compound & symmetry & system & method & remark & result & expt. \\
\hline
MgCo$_6$Si$_2$Ge$_4$ & P$\bar{6}$m2, hexagonal & - & PET-OMat-S (machine-learned potential) & doubtful: the cell and its end members may not have kept one structure & energy of mixing from MgCo6Ge6 and MgCo6Si6 in the P6/mmm structure -0.416 meV/atom & - \\
In$_3$Se$_2$S & Cm, monoclinic & freestanding sheet, 1 monolayer & PBE+D3(BJ) & - & electron affinity 4.4 eV & - \\
ordered Zr$_{0.5}$Ti$_{0.5}$Si (0 1 0) & Pmn2$_1$, orthorhombic & 6.7-Å-thick slab & PBE+rVV10L & doubtful: it includes the strain energy of another functional's geometry & surface energy 2.7 J/m2 & - \\
Sn2SSe & Amm2 & sheet, 4 layers & DFT-PBEsol & - & calculated band gap 0.4 eV & - \\
Cs$_2$PbCdBr$_6$ & P4/mmm, tetragonal & - & PET-OMat-S (machine-learned potential) & - & elastic constant C44 5.37 GPa; highest zone-centre vibration of the computed cell 156.7 cm⁻¹ & - \\
Li$_2$CuO$_2$ & C2/m, monoclinic & Fe substitutional on Cu, 1 out of 5 & DFT-PBEsol & doubtful & density of states within about 0.4 eV of the Fermi level 0.455 states/eV per atom; spin polarisation near the Fermi level -18.03 % & - \\
hcp Cu & P63/mmc & (10-11) surface, 3.9 Å film & PBEsol+D3(BJ) & - & calculated band gap 0.0 eV & bulk Cu (Fm-3m): band gap = 0 eV (a metal, no gap) \\
SnGeSi & P3m1, trigonal & - & optB86b-vdW & doubtful: it includes the strain energy of another functional's geometry & energy of formation 0.1 eV/atom & - \\
chalcopyrite MgSiAs$_2$ (1 1 0) & - & 4.2-Å-thick slab & revPBE+D3(BJ) & - & electron affinity 4.0 eV & - \\
Bi$_2$ZnS$_4$ & I$\bar{4}$2d, tetragonal & - & PET-OMAD-S (machine-learned potential) & - & bulk modulus 57 GPa & - \\
Y3AlN4 & R-3m & (11-20) surface, 6.7 Å film & DFT-PBEsol & - & electron affinity 1.9 eV & - \\
YScInN3 & I4mm & (110) surface, 7.0 Å film & DFT-PBE & - & electron affinity 2.8 eV & - \\